Calculated properties

When the Cu3In2AlO6 (010) surface (C2/m, No. 12) (4.8-Å-thick slab) is calculated with MACE-MPA-0 (machine-learned potential), the surface energy is 1.04 J/m2.